HSE gives a N vacancy next to a Mn-for-Ga substitution in wurtzite gallium nitride in P6_3mc (defect charge +1, total spin 2, approximate point group Cs) a N↑ − N↓ summed over all Ga atoms of 0.14 electrons, a N↑ − N↓ summed over all Mn atoms of 3.88 electrons and a N↑ − N↓ summed over all N atoms of -0.02 electrons. HSE predicts that a N-for-O substitution next to a N-for-O substitution in IGZO in P2/m (Ga and Zn ordered in rows, charge +1, spin 1/2, on the O site with 2 Ga and 2 Zn at a mean 1.99 Å and the O site with 2 Ga and 2 Zn at a mean 1.99 Å, about C2h symmetry) has a N↑ − N↓ summed over all Ga atoms of 0.01 electrons, a N↑ − N↓ summed over all In atoms of 0.00 electrons, a N↑ − N↓ summed over all N atoms of 0.83 electrons, a N↑ − N↓ summed over all O atoms of 0.07 electrons and a N↑ − N↓ summed over all Zn atoms of 0.09 electrons. DD-PBE0 on HSE06 geometries gives H in an interstitial position next to a Si-for-Ga substitution in 3C-gallium phosphide (defect charge +1, electron spin 1/2, point symmetry close to C_3v) (remark: this charge is never the stable one) a N↑ − N↓ summed over all Ga atoms of 0.11 electrons, a N↑ − N↓ summed over all H atoms of 0.15 electrons, a N↑ − N↓ summed over all P atoms of 0.54 electrons and a N↑ − N↓ summed over all Si atoms of 0.21 electrons. HSE gives a Zn-for-Ga substitution next to a Ge-for-Ga substitution in monoclinic gallium oxide (q = +1, S = 1/2, 4-fold and 4-fold coordinated Ga sites with mean O–Ga distances of 1.84 and 1.84 Å, approximate C1 symmetry) a N↑ − N↓ summed over all Ga atoms of -0.02 electrons, a N↑ − N↓ summed over all Ge atoms of 0.00 electrons, a N↑ − N↓ summed over all O atoms of 1.02 electrons and a N↑ − N↓ summed over all Zn atoms of 0.00 electrons. HSE gives an O vacancy next to a Ga-for-Zr substitution in monoclinic zirconia (net charge 0, electron spin 1/2, host O site with 3 bonds to Zr averaging 2.09 Å, symmetry close to C1) (remark: this charge is never the stable one) a N↑ − N↓ summed over all Ga atoms of 0.11 electrons, a N↑ − N↓ summed over all O atoms of 0.33 electrons and a N↑ − N↓ summed over all Zr atoms of 0.56 electrons.